Task: estimate the PBEsol (partly with r2SCAN force constants) + T-matrix and Boltzmann transport result for a Mg interstitial (Mgᵢ) in 4H-SiC (4H structure, charge state +2, defect density 1e20 cm^-3, orientationally averaged, electron-phonon scattering not included) (remark: the same calculation in r2SCAN missed its lab check on dopants that give free carriers; the defect's scattering is probably a little low; from a small supercell, whose images affect the defect strongly).
Answer: κ_lat(200 K) 492 W/m-K, κ_lat(400 K) 181 W/m-K and κ_lat(600 K) 115 W/m-K